Relaxed structures from a DFT study of the aqueous cleavage of the Si-H bond of Si(SiH3)(SnH3)(OH)-H (a cluster model of SiGeSn) by F⁻; 3 further explicit waters

They can include metastable forms and fragments. Learned potentials proposed many of the starting structures.

The reactants' complex (1 F, 14 H, 4 O, 2 Si and 1 Sn atoms, charge -1, singlet), relaxed in B3LYP-D4 in a continuum of water:
22
pbc="F F F"
O 1.418 -0.165 -0.952
Si 0.849 1.318 -0.478
Si -0.424 2.366 -2.156
Sn -0.564 1.181 1.695
H 2.048 2.152 -0.191
F -0.217 -2.05 -0.911
O 2.915 -1.572 1.015
O -2.664 -1.128 -0.884
O 0.402 -2.795 1.511
H 0.748 -0.935 -0.98
H 0.357 2.566 -3.408
H -0.876 3.699 -1.669
H -1.627 1.558 -2.484
H -2.222 0.844 1.371
H -0.017 -0.039 2.778
H -0.535 2.672 2.556
H 2.119 -2.076 1.297
H 0.116 -2.534 0.592
H -1.732 -1.474 -0.891
H 2.559 -1.014 0.292
H 0.008 -2.122 2.088
H -2.663 -0.451 -0.191

The products' complex (1 F, 14 H, 4 O, 2 Si and 1 Sn atoms, charge -1, singlet), relaxed in B3LYP-D4 in a continuum of water:
22
pbc="F F F"
O 0.564 -0.414 1.194
Si 1.433 -0.751 -0.091
Si 0.553 -2.52 -1.389
Sn 1.914 1.34 -1.583
H -1.385 0.844 -1.574
F 2.946 -1.272 0.343
O -1.906 -1.327 1.4
O -0.013 2.089 1.805
O -2.707 1.31 1.998
H -2.543 0.358 1.82
H 1.474 -2.879 -2.504
H 0.317 -3.747 -0.576
H -0.745 -2.112 -1.99
H 1.245 1.194 -3.167
H 1.251 2.796 -0.935
H 3.596 1.655 -1.82
H -1.774 0.961 -0.931
H 0.248 1.146 1.571
H 0.218 2.602 1.015
H -0.948 -1.031 1.335
H -1.806 1.701 1.933
H -1.931 -1.942 2.148

An intermediate (1 F, 14 H, 4 O, 2 Si and 1 Sn atoms, charge -1, singlet), relaxed in B3LYP-D4 in a continuum of water:
22
pbc="F F F"
O -0.886 0.2 1.494
Si -1.119 -0.387 -0.103
Si -2.977 -1.708 -0.678
Sn 0.543 -0.047 -2.088
H -1.85 0.925 -0.447
F -0.144 -1.847 0.399
O 2.758 1.424 0.765
O 0.466 2.528 1.826
O 2.428 -1.326 1.277
H -0.101 1.725 1.701
H -4.074 -1.568 0.327
H -2.741 -3.173 -0.836
H -3.539 -1.217 -1.972
H 1.649 1.281 -1.901
H -0.287 0.355 -3.56
H 1.577 -1.368 -2.528
H 2.606 1.454 -0.194
H 2.531 -0.362 1.106
H 0.084 3.2 1.241
H 1.961 1.872 1.145
H 1.53 -1.539 0.954
H -0.416 -0.422 2.07
